Calculated properties

According to mBEEF, La4PdSeSO (P-1) (remark: doubtful: it includes the strain energy of another functional's geometry) has a ΔE_mix vs. P2/m La4PdSeS2 and P2/m La4PdSeO2 of 44.49 meV/atom.